compound  space group  case  theory  remark  CBM effective mass [mₑ]  experimental value
Al3As2Sb  #8  -  DFT (PBE)  -  0.10  -
SnTiCd2O6  #146  -  DFT (PBEsol)  -  0.32  -
MgLaAlO4  I4mm  -  DFT (PBE)  -  0.34  -
Cd2SSe  #8  [100]–[010] shear strain: +4.5%  DFT-LDA  -  0.07  -
In2TeSe  -  free-standing 2D crystal  DFT-LDA  -  0.37  -
α-SnSe  -  [001]–[100] shear strain: +2.25%  DFT (PBE)  -  0.15  -
TaLi5Se5  #12  -  DFT (PBE)  doubtful  0.32  -
Na4SSe  #123  +1% isotropic strain within the (001) plane  AM05  -  0.26  -
hexagonal TiBaO3  -  -1% axial strain in the [0001] direction  DFT (PBE)  -  0.69  unstrained TiBaO3 (phase not stated): electron mass 10 m_e (smallest effective mass, slightly oxygen-deficient)
Al2GaInO6  #146  at a pressure of 7.5 GPa  DFT (PBEsol)  -  0.32  -
CdMgSSe  P3m1  -  DFT (PBE)  -  0.17  -
Zr3HfO8  #25  [100]–[010] shear strain: +2.25%  DFT (PBEsol)  -  0.80  -
MoWS4  #187  -  GFN1-xTB (tight binding)  doubtful: it relaxed to a cell whose proportions differ from the given one's by over 8%  0.85  -
InAlO3  R3c  -  DFT (PBE)  -  0.29  -
LiAuCl2  P3m1  -  WC+SOC  -  0.34  -
α-PbO  #129  -  DFT-LDA  -  0.29  -
SnZrHfS6  #156  -2% isotropic strain within the (0001) plane  PBE+D3(BJ)  -  0.48  -
HgPbSeTe  #160  -  PBE+D3(BJ)  -  0.45  -
GaIn2ScN4  #65  +1.2% isotropic strain within the (001) plane  DFT (PBE)  -  0.10  -
zinc-blende GaN  -  -  DFT (PBE)  -  0.14  electron mass 0.15 m_e (zincblende, band edge)
19H-SiC  #156  -0.5% isotropic strain within the (10-10) plane  GFN1-xTB (tight binding)  doubtful  0.61  unstrained SiC (α, P63mc): electron mass 0.6 m_e (averaged effective mass)
MnCl2  #12  [010]–[100] shear strain: +3%  rev-vdW-DF2  doubtful  2.26  -
B3N2P  #44  -0.8% axial strain in the [100] direction  DFT-LDA  -  0.28  -
CuRbH2O2  #5  -  DFT (PBEsol)  -  0.78  -
VGaO4  #65  -  DFT (PBE)  -  0.72  -
Ti3SrBa2O9  #25  -  DFT (PBEsol)  doubtful: the cell's symmetry or starting geometry may have kept it from a lower structure  0.61  -
Cu7InO4  #12  -  PBE+D3(BJ)  -  0.17  -
Sn2Ge2SeS2Te  #6  -0.8% axial strain in the [001] direction  rev-vdW-DF2  -  0.49  -
ZnMgO2  #166  +2% biaxial strain parallel to (0001), zero out-of-plane strain  WC  -  0.24  -
Zn3S2Se  #156  at a pressure of 1.5 GPa  DFT (PBE)  -  0.16  -
Ti2HfBa3O9  #123  at a pressure of 6 GPa  DFT (PBEsol)  -  0.61  -
ScZnAlO4  R3m  -  r2SCAN meta-GGA  -  0.43  -